According to DFT-r2SCAN, a (0001) slab of iridium disulfide (space group P-3m1, #164) has a surface energy of 0.1 J/m².
According to DFT-r2SCAN, Zr3BeP2 (space group Pnma) has a shear modulus of 100 GPa and a Young's modulus of 246 GPa.
At the RPBE level, the (10-10) surface of 2H-BaNiO3 (space group P63/mmc) (slab: large) shows an adsorption energy of H by RPBE of -0.73 eV.
According to DFT-r2SCAN, a (21-30) slab of Ag4 Ba1 Mg6 (space group P-6m2, #187) has a surface energy of 0.8 J/m².
According to DFT-r2SCAN, Ge1 La1 Ru1 (space group P4/nmm, #129) has a bulk modulus of 73 GPa.
At the DFT-r2SCAN level, a neutral O vacancy in Ti4SnO10 (space group P-1) (O-rich) shows a formation energy of 4.1 eV.
At the DFT-r2SCAN level, CuCd2GaS4 (space group I-42m) shows an electronic permittivity by r2SCAN of 6.56.
At the DFT-r2SCAN level, alpha-molybdenum monoboride shows an adsorption energy of H by r2SCAN of -0.23 eV, an adsorption energy of OH by r2SCAN of -0.56 eV and an adsorption energy of H less that of OH by r2SCAN of 0.32 eV.